## LiRbTeCl6 [P312, no. 149]
r2SCAN+D3(BJ) results
static relative permittivity: 8.4

## NbCaNO2 [P4mm, no. 99]
r2SCAN meta-GGA results
volume per atom: 13.7 Å3/atom

## Hg5S2SeTe2 [I-4m2, no. 119]
PET-OMat-S+D3(BJ) (machine-learned potential) results
volume per atom: 30.2 Å3/atom

## TaNaN2 [R-3m, no. 166], pressure: 10 GPa
MACE-MPA-0 (machine-learned potential) results
volume per atom: 11.5 Å3/atom

## WNbS2Se2 [R3m]
rVV10 results
volume per atom: 20.6 Å3/atom

## Pd8V3Nb [C2/m, no. 12]
vdW-DF results
remark: doubtful: it includes the strain energy of another functional's geometry
E_form: -0.23 eV per atom

## Cs2GeCl5I [I4mm, no. 107]
HSE06 hybrid DFT results
calculated band gap Eg: 2.20 eV

## BaAuSi [Pmma], on the lattice of SrAuSi
optPBE-vdW results
remark: doubtful
DOS within ~0.2 eV of EF: 0.361 states/eV per atom

## SrCaSe6 [P-4]
GGA-PBEsol results
remark: doubtful
static relative permittivity: 26.0

## Cd2As2O7 [C2/c, no. 15]
HISS+SOC results
calculated band gap Eg: 4.93 eV

## Ti2HfMg3N6 [C2/m, no. 12]
PET-OMat-S (machine-learned potential) results
bulk modulus K: 195 GPa

## TaLaCa2O6 [C2/m, no. 12]
r2SCAN+D3(BJ)-ATM results
E_form: -3.38 eV per atom